Calculated properties

amorphous phase of In-Ga-Zn-O with 1:3:2 cation stoichiometry, O atom (bonded to 1 In and 2 Ga at 1.82 to 2.15 Å), defect-free, quenched sample 5; LAK on r2SCAN geometries (remark: such values missed their lab check; a learned potential made the glass); ¹⁷O C_Q 5.22 MHz
amorphous InGaZnO4, O atom (bonded to 2 Ga and 1 Zn; to 1 In, 2 Ga and 2 Zn without the defect; 2.36 Å from the defect) at an O vacancy holding one H (charge +1; as H on metal; the missing O was bonded to 1 In and 3 Ga; nearest metals Ga at 2.0 Å, Ga at 2.3 Å, Ga at 2.4 Å, In at 2.5 Å and Ga at 3.7 Å); r2SCAN (remark: such values missed their lab check; a learned potential made the glass); ¹⁷O C_Q 4.43 MHz; quadrupolar asymmetry parameter η_Q 0.42